First-principles data

LDA predicts that YB2C2 [P4/mbm] (on the lattice of LaB2C2) has an electronic DOS in a window of about ±0.2 eV centered on the Fermi energy of 0.212 states/eV per atom.

mBEEF gives Hf₂ZrSe₂Te₄ [P3m1] ([112̄0] axis strained uniaxially by +0.8%) an electronic DOS in a window of about ±0.2 eV centered on the Fermi energy of 0.151 states/eV per atom.

PBEsol gives V6CoSe2 [P-62m] (on the lattice of Ti6CoSe2) an electronic DOS in a window of about ±0.2 eV centered on the Fermi energy of 1.402 states/eV per atom and a spin polarisation of the electronic states near the Fermi level of 12.73 %.

HSE06 gives NbZrTa₂N₄ [Pmm2] an electronic DOS in a window of about ±0.2 eV centered on the Fermi energy of 0.275 states/eV per atom.